First-principles data

Sc₈CN₃ in R3̄m was studied in r2SCAN+rVV10, where its volume per atom equals 16.2 Å³ per atom.
Within DFT (r2SCAN), Sc₄CoAs in P4/nbm is found to have an enthalpy of formation of -0.55 eV per atom.
Within TASK, Cu2MgSiSe4 in I-42m is found to have a computed E_g^dir − E_g (TASK) of 0.00 eV.
Zn₂SnGeN₄ in Pmn2₁ was studied in hybrid DFT (HSE06), where its computed energy band gap equals 1.92 eV.
Within DFT (r2SCAN), Sc₅Hf₅Si₆ in Amm2 (remark: 46% if the elements aren't told apart) is found to have an area fraction of the dominant facet family in the Wulff shape of 31.1 %.
The (10-14) surface of CaY2O in R-3m was studied in DFT (r2SCAN), where its surface energy per unit area equals 0.76 J m⁻².
Cu₃ZnV₄O₁₄ in P1 was studied in r2SCAN+U, where its G equals 30 GPa and its Young's modulus (Y) equals 80 GPa.
Within DFT (r2SCAN), a (0 4 1) slab of Th₂HgPb₅ in Pbam is found to have an electron work function of 3.71 eV.